Calculated properties

compound & space group & case & theory & remark & ΔE$_{f}$ [eV] \\
\hline
Al4HfZr2C6 & R-3m & neutral Zr interstitial, 52-atom cell, from the pure elements & r2SCAN+SOC & doubtful: it includes the strain energy of another functional's geometry & 1.54 \\
SnHgK$_{2}$Se$_{4}$ & I-42m, No. 121 & neutral vacant K site, 32-atom cell, chemical potentials of the pure elements & PET-OMat-S+D3(BJ) (machine-learned potential) & - & 2.93 \\